We ran DD-PBE0 on HSE06 geometries on Sc incorporated on the Hf sublattice paired with F incorporated on the O sublattice (Sc_{Hf}–F_{O}) in HfO2 (space group Pca21) (charge +1, spin 1/2, on the O site with 3 Hf at a mean 2.10 Å, about C1 symmetry, nucleus: O with 4 Hf at 2.14 to 2.24 Å, 2.69 Å from the atom with the most spin) (remark: a lower, rearranged state exists; the electron may be partly the host's own) and found that its isotropic ¹⁷O hyperfine coupling a is -2.92 MHz, its axial ¹⁷O hyperfine coupling b (A∥ = a + 2b) is -4.63 MHz, its quadrupole coupling eQVzz/h of ¹⁷O is -1.78 MHz and its net spin on the atom (in its Voronoi cell) is 0.024 electrons.